Q: What does PBEsol (partly with r2SCAN force constants) + T-matrix and Boltzmann transport give for interstitial P in β-Si3N4 (P63/m) (charge +2, 1 unpaired electron, no free-carrier scattering, 1e20 defects/cm³) (remark: the same calculation in r2SCAN missed its lab check on dopants that give free carriers; the defect's scattering is probably a little low; leaves out scattering by the defect's spin or reorientation; this method makes the pure crystal's conductivity far too high)?
A: The mean phonon-defect scattering rate from the force-constant change alone (2 THz) is 1.5 ns⁻¹, the mean phonon-defect scattering rate from the force-constant change alone (3 THz) is 17 ns⁻¹, the mean phonon-defect scattering rate from the force-constant change alone (4 THz) is 14 ns⁻¹, the mean phonon-defect scattering rate from the force-constant change alone (6 THz) is 56 ns⁻¹, the mean phonon-defect scattering rate from the force-constant change alone (8 THz) is 82 ns⁻¹ and the mean phonon-defect scattering rate from the force-constant change alone (12 THz) is 110 ns⁻¹.

Q: What does DFT (r2SCAN) give for H at an interstitial site (H$_{i}$) in romarchite (stannous oxide) (charge +1, C1 but nearly Cs symmetry, atom: the defect's H, with 1 O as neighbours) (remark: the structure may be metastable in r2SCAN)?
A: The single-atom (Einstein) wavenumber (stiffest axis, with all other atoms held) is 3174 cm-1, the single-atom (Einstein) wavenumber (middle axis, with all other atoms held) is 1028 cm-1 and the single-atom (Einstein) wavenumber (softest axis, with all other atoms held) is 783 cm-1.

Q: What does HSE06 on r2SCAN geometries give for an O atom (bonded to 3 Ga at 1.86 to 1.89 Å) in amorphous oxide of Ga and Zn in the atomic ratio 5:1 (quenched sample no. 3, free of defects) (remark: such values missed their lab check; a learned potential made the glass)?
A: The quadrupole coupling C_Q of ¹⁷O is 6.09 MHz.

Task: estimate the RPBE-D3//r2SCAN+rVV10 result for SiMe2(NMe2)2 adsorbed on bare wurtzite ZnO(10-10) (non-dissociative adsorption, θ = 0.75 nm⁻²) (remark: not checked against measurements).
Answer: adsorption energy (negative if bound) -2.10 eV

Q: What does r2SCAN on HSE06 geometries give for an In-on-P antisite defect (InP) in zinc blende indium(III) phosphide (F$\bar{4}$3m) (0 charge state, spin-1, near-C_3v symmetry)?
A: The net spin on all the In atoms is 1.22 electrons and the net spin on all the P atoms is 0.78 electrons.

Q: What does LDA on r2SCAN+rVV10 geometries give for an antipolar Pbca Hf$_{0.5}$Zr$_{0.5}$O$_{2}$ (100) slab in vacuum (6 cation layers) (indices defined for lattice constants 10.0, 5.2, 5.1 Å, hafnium and zirconium occupying alternate planes, double-sided adsorption with 4 H$_{2}$O per side in a 27 Å² cell) (remark: the same calculation in r2SCAN+rVV10 missed its lab check; the bare film is only metastable)?
A: The energy change from the bare film (per H2O taken up, negative if favorable) is -1.590 eV.

Q: What does RPBE give for a C-on-S substitution neighboring a C-on-S substitution (CS–CS) in 2H-molybdenum disulphide (2H polytype, at the measured lattice, charge -1, D3h symmetry, local vibrational mode: the highest of 5, shared by the defect's C and C)?
A: The harmonic wavenumber is 687 cm-1.

Q: What does B3LYP-D4/C-PCM give for SiGe etching by aqueous HF$_{2}$⁻ plus NH$_{4}$⁺ (cluster SiH$_{2}$(OH)-GeH$_{3}$, Si-Ge bond broken) (extra explicit H2O: 3, etchant: 1 mol/L, preassociated, mechanism: associative) (remark: this method missed its lab check; ωB97M-V's barriers for Ge and SiGe are far above those from measured etch rates)?
A: The Gibbs energy rise at 25 °C (between the two points that set ωB97M-V's barrier) is 55.9 kJ/mol.

Q: What does DFT (r2SCAN) give for an O atom (bonded to 1 Ga and 3 Zn; 3.26 Å from the defect) at interstitial H (charge -1; as H on metal; nearest metals Zn at 1.7 Å, Zn at 1.7 Å, Ga at 2.6 Å, Ga at 3.0 Å and Zn at 3.4 Å) in amorphous oxide of Ga and Zn in the atomic ratio 1:1 (remark: not checked against measurements; a learned potential made the glass; the structure isn't a minimum in HSE06; usually not the lowest form at this charge; without the cell's charged background, about 0.2 eV higher per unit of positive charge; with the core hole its sign may differ)?
A: The initial-state O 1s binding-energy shift (relative to its element's mean in the defect-free film) is 0.10 eV and the initial-state O 1s binding-energy shift (relative to the same atom without the defect) is 0.24 eV.

Task: estimate the LAK on r2SCAN geometries result for an O atom (bonded to 2 In, 1 Ga and 1 Zn; 2.35 Å from the defect) at an O vacancy holding one H (charge -1; as H on metal; the missing O was bonded to 3 In and 1 Ga; nearest metals Ga at 1.6 Å, In at 1.8 Å, In at 2.3 Å, In at 2.7 Å and In at 3.4 Å) in amorphous phase of In-Ga-Zn-O with 3:1:1 cation stoichiometry (remark: such values missed their lab check; a learned potential made the glass; metals trap two of the electrons, and in HSE06 such forms are almost never as stable as charge +1).
Answer: quadrupole coupling C_Q of ¹⁷O 1.48 MHz

Task: estimate the hybrid DFT (HSE06) result for Nb on Hf's site next to S on O's site in monoclinic HfO2 (P21/c) (in its lowest form at each charge) (remark: not checked against measurements).
Answer: relaxation volume (charge 0) 2.7 Å³

Q: What does PBEsol on r2SCAN+rVV10 geometries give for a short-circuited TiN(111)/AlN(0001)/TiN(111) capacitor with a wurtzite film and Ti-terminated electrodes (8 cation planes thick, rock-salt TiN strained to fit the film, abrupt single-domain model, with 2/3 N added for each outermost cation at its top interface, polarized toward the top interface) (remark: the same calculation in HSE06 missed its lab check)?
A: The electron barrier (interface that the polarization points away from) is 1.81 eV, the electron barrier (interface that the polarization points toward) is 2.57 eV, the hole barrier (interface that the polarization points away from) is 2.43 eV and the hole barrier (interface that the polarization points toward) is 1.67 eV.

Q: What does PBEsol on HSE06 geometries give for a F-on-O substitution neighboring a Ti-on-Zr substitution (FO–TiZr) in monoclinic zirconium dioxide (charge 0, spin 1/2, on the O site with 3 Zr at a mean 2.09 Å, about C1 symmetry, nucleus: Zr with 7 O at 2.07 to 2.26 Å, 3.41 Å from the atom with the most spin)?
A: The net spin on the atom (in its Voronoi cell) is 0.015 electrons.

Task: estimate the r2SCAN-D4/SMD//B3LYP-D4 result for the aqueous cleavage of the Si-O bond of Si(OH)3-OPO(OH)2 (a cluster model of phosphosilicate glass) by HO2⁻ (keeping its O-O bond) (associative pathway, 3 additional explicit waters, etchant concentration 1 mol/L) (remark: this method missed its lab check; the change with temperature is unreliable).
Answer: log10 of the Eyring rate per bond in s⁻¹ (80 °C, 1 mol/L of etchant) 4.3

Task: estimate the DFT-PBEsol result for Th diffusion along the coincidence interface of Ir(111) with Ta-terminated WC-type TaN(0001) (matched at 16:13 surface cells, rotated by 13.9°, TaN strained by 2.7% and 2.7%) (remark: the same calculation in r2SCAN missed its lab check; an idealized interface).
Answer: activation energy including any defect formation (along [-101]) 2.95 eV, activation energy including any defect formation (along [1-21]) 2.95 eV, activation energy in the easiest direction minus the bulk's -0.43 eV and activation energy in the easiest direction minus the bulk's, plus the segregation energy -1.11 eV

Q: What does DFT (r2SCAN) give for an O vacancy near the interface of SiO2 on the polar faces of 4H-SiC (3.1 Å into the amorphous SiO2 from interface 1, the Si face, (0001), of 4H-SiC against SiO2, total charge +1, reaction: Si-H-Si → Si-Si + H on a nearby anion) (remark: one path at one site in one model; not checked against measurements)?
A: The forward barrier is 2.39 eV, the reverse barrier is 2.05 eV and the reaction energy (final less initial state) is 0.33 eV.

Q: What does DFT (r2SCAN) give for H_i near the interfaces of the HfO$_{2}$/SiO$_{2}$/Si(001) stack (2.8 Å into the amorphous SiO2 from interface 3, the second interface of SiO2 with HfO2, bonded to 1 O at charge +1, bonded to 1 Si at charge -1, Fermi level at the VBM of Si, against H2 molecules) (remark: one site in one model; includes a wider rearrangement of the stack; its rebonding leaves an atom further out short of a bond; not checked against measurements)?
A: The formation energy (charge -1) is 0.97 eV.

Q: What does harmonic transition-state theory on RPBE//rev-vdW-DF2 give for the reaction Ru(cymene)(tmm)* + O* → Ru(cyclo[C(C(CH3)2)CHCHC(CH3)CHCH])(tmm)* + OH* on Ru(0001) precovered with 5.0 O per nm² (1.59 nm² cell, cymene: p-cymene, tmm: trimethylenemethane) (remark: may be too fast, as any rise to the separated fragments isn't counted)?
A: The log10 of the forward rate constant in s⁻¹ (200 °C, per site at unit coverages) is 13.0, the log10 of the forward rate constant in s⁻¹ (300 °C, per site at unit coverages) is 13.1 and the log10 of the forward rate constant in s⁻¹ (400 °C, per site at unit coverages) is 13.1.

Q: What does LAK on r2SCAN geometries give for Si-doped GaAlAs$_{2}$ (P-4m2, 6.25% of Al sites substituted, 6.8×10²⁰ cm⁻³) (neutral dopants arranged periodically in an ordered alloy, fixed undoped r2SCAN cell, without spin-orbit interaction) (remark: not checked against measurements)?
A: The number of free electrons per dopant is 1.

Task: estimate the r2SCAN on r2SCAN+rVV10 geometries result for a Si atom (bonded to 3 O and C) of intact adsorbed (3-aminopropyl)triethoxysilane on amorphous Al2O3 with 7.2 OH per nm² (coverage 0.45 per nm²) (remark: one small patch, and a learned potential made the glass; the surface is metastable, as it has a lower form).
Answer: Bader charge of Si (ground state) 3.08 e, Bader charge of Si (with the core hole, counting its charge) 2.90 e and adsorbate's gain of Bader electrons with the core hole (which overstates the charge transfer) 0.08

Task: estimate the hybrid DFT (HSE06) result for a Mo-on-In substitution neighboring F at an interstitial site (Mo$_{In}$–F$_{i}$) in bixbyite indium(III) oxide (charge +1, spin 1/2, on the In site with 6 O at a mean 2.19 Å, about C1 symmetry, nucleus: In with 6 O at 2.12 to 2.25 Å, 3.37 Å from the atom with the most spin) (remark: the isotropic part lacks core polarization).
Answer: principal ¹¹⁵In hyperfine value (smallest in size) 97.8 MHz, principal ¹¹⁵In hyperfine value (middle in size) 98.1 MHz and principal ¹¹⁵In hyperfine value (largest in size) 105 MHz

Task: estimate the DFT (r2SCAN) result for an O atom (bonded to 2 In and 2 Ga; 2.97 Å from the defect) (the higher in coupling of 2 such) at interstitial H (charge -1; as a hydroxyl; nearest metals Zn at 2.7 Å, Ga at 2.7 Å, Ga at 2.9 Å, In at 2.9 Å and Ga at 3.2 Å) in amorphous In-Ga-Zn oxide (In:Ga:Zn = 1:3:2) (remark: such values missed their lab check; a learned potential made the glass; metals trap two of the electrons, and in HSE06 such forms are almost never as stable as charge +1).
Answer: quadrupole coupling C_Q of ¹⁷O 1.37 MHz and field-gradient asymmetry η 0.54

Task: estimate the PBE0-D3(BJ)/SMD//B3LYP-D4 result for Si-N bond breaking by H2O (aqueous, Si3N4 cluster model Si(NH$_{2}$)$_{3}$-NH$_{2}$) (1 additional explicit water molecule(s), neat water, associative pathway) (remark: this method missed its lab check; in ωB97M-V/SMD it lies below a neighboring minimum, so is no barrier from that side).
Answer: Gibbs energy of the second transition state relative to the separated reactants (Si-N breaks, 25 °C) 0.7 kJ/mol

Task: estimate the rev-vdW-DF2//r2SCAN+rVV10 result for the etch step (*Si)2(*SiH)SiF + HF(g) + H2O(g) → (*Si)2SiF2 + *SiH2 + H2O(g) (HF breaking the Si-Si dimer bond, with H2O as the proton's relay; doped with P; P in place of a subsurface Si, two bonds from the site) on Si(100)-(2×1):H with one H per dimer atom (computational cell spanning 1.18 nm² in the surface plane) (remark: r2SCAN+rVV10 missed its lab check on barriers; a higher saddle may lie on the way; a state is metallic, and so sensitive to the k-mesh; for very heavy doping, and the dopant's effect is uncertain by about 0.1 eV; the saddle covers only part of the step).
Answer: activation barrier (from the adsorbed state) 1.16 eV

Q: What does DFT (r2SCAN) give for an O atom (neighbours Zn at 1.86 Å (which has 3 O), Zn at 1.97 Å (4 O), Zn at 2.05 Å (3 O), Zn at 2.07 Å (4 O); 2.51 Å from the defect) at an O vacancy holding two H (charge 0; as two H on metals; the missing O was bonded to 2 In and 2 Zn; nearest metals In at 2.2 Å, In at 2.2 Å, Zn at 2.4 Å, Zn at 3.1 Å and Zn at 3.1 Å) in amorphous In-Ga-Zn oxide (In:Ga:Zn = 2:1:3) (remark: such values missed their lab check; a learned potential made the glass)?
A: The quadrupole coupling C_Q of ¹⁷O is -1.27 MHz and the field-gradient asymmetry η is 0.78.

Task: estimate the DFT (r2SCAN) result for a Ga atom (bonded to 4 O; 3.13 Å from the defect) at interstitial H (charge +1; as a hydroxyl; nearest metals Ga at 2.4 Å, Ga at 2.4 Å, Ga at 2.7 Å, In at 3.1 Å and Ga at 3.1 Å) in amorphous phase of In-Ga-Zn-O with 1:4:1 cation stoichiometry (remark: such values missed their lab check; a learned potential made the glass; the sign means little, as η is near 1).
Answer: quadrupole coupling C_Q of ⁷¹Ga -12.1 MHz and field-gradient asymmetry η 0.90

Task: estimate the DFT (r2SCAN) result for an O atom (bonded to 2 In and 2 Zn; 2.59 Å from the defect) at an O vacancy with one H 3.4 Å away (charge -1; as H on metal; the missing O was bonded to 4 Zn; the metals nearest to the vacant site are In at 1.8 Å, Zn at 1.9 Å, Zn at 1.9 Å, Zn at 2.7 Å and Zn at 3.1 Å) in amorphous In-Zn oxide (In:Zn = 1:3) (remark: not checked against measurements; a learned potential made the glass; it may ionize in a larger cell; metals trap two of the electrons, and in HSE06 such forms are almost never as stable as charge +1; without the cell's charged background, about 0.2 eV higher per unit of positive charge; with the core hole its sign may differ).
Answer: initial-state O 1s binding-energy shift (relative to its element's mean in the defect-free film) -0.36 eV and initial-state O 1s binding-energy shift (relative to the same atom without the defect) -0.15 eV

Q: What does hybrid DFT (HSE06) give for an Al vacancy near the SiO$_{2}$/Al$_{0.25}$Ga$_{0.75}$N interface, polar faces of Al$_{0.25}$Ga$_{0.75}$N (3.9 Å into Al$_{0.25}$Ga$_{0.75}$N from interface 2, N-face Al$_{0.25}$Ga$_{0.75}$N (000$\bar{1}$) / SiO$_{2}$, 4-fold N coordination) (remark: one site in one model; a metastable level; the defect moves or rebonds away from this site; not converged with the cell's size; a broken-symmetry spin state; this method missed its lab check)?
A: The transition level above valence band of Al0.25Ga0.75N (+2/+1) is 1.17 eV, the transition level below conduction band of Al0.25Ga0.75N (+2/+1) is 2.55 eV, the transition level above valence band of amorphous SiO2 (+2/+1) is 2.10 eV and the transition level below conduction band of amorphous SiO2 (+2/+1) is 5.38 eV.

Task: estimate the HSE06 ΔSCF on r2SCAN geometries result for an O atom (neighbours Zn at 1.95 Å (which has 4 O), In at 2.18 Å (5 O), In at 2.20 Å (4 O), In at 2.20 Å (5 O); 2.47 Å from the defect) at interstitial H (charge -1; as H on metal; nearest metals In at 1.9 Å, In at 2.0 Å, Zn at 2.5 Å, In at 3.0 Å and In at 3.6 Å) in amorphous In-Ga-Zn oxide (In:Ga:Zn = 10:1:1) (remark: not checked against measurements; a learned potential made the glass; usually not the lowest form at this charge; without the cell's charged background, about 0.2 eV higher per unit of positive charge).
Answer: core-level O 1s binding-energy shift (relative to its element's mean in the defect-free film) -0.28 eV

Q: What does DFT (r2SCAN) give for a C-on-B substitution neighboring H at an interstitial site (C$_{B}$–H$_{i}$) in zinc blende boron nitride (charge 0, C3v symmetry, atom: the defect's C, with 1 H and 3 N as neighbours)?
A: The single-atom (Einstein) wavenumber (stiffest axis, with all other atoms held) is 1146 cm-1, the single-atom (Einstein) wavenumber (middle axis, with all other atoms held) is 977 cm-1 and the single-atom (Einstein) wavenumber (softest axis, with all other atoms held) is 968 cm-1.

Q: What does harmonic transition-state theory on r2SCAN+rVV10//rev-vdW-DF2 give for the reaction TaHCp2(NH)* → TaHCp2* + NH* on N-terminated ε-TaN(10-11) (remark: the same calculation in rev-vdW-DF2 missed its lab check on barriers)?
A: The log10 of the forward rate constant in s⁻¹ (200 °C) is 5.6, the log10 of the forward rate constant in s⁻¹ (300 °C) is 7.0 and the log10 of the forward rate constant in s⁻¹ (400 °C) is 7.9.

Task: estimate the CCSD(T)//ωB97X-D3(BJ) result for gaseous Ni(CO)3(PH3) (name: tricarbonyl(phosphine)nickel) (remark: not checked against measurements).
Answer: adiabatic electron affinity (the anion is in loosely held pieces) 0.08 eV and anion vertical detachment energy (the anion is in loosely held pieces) 1.14 eV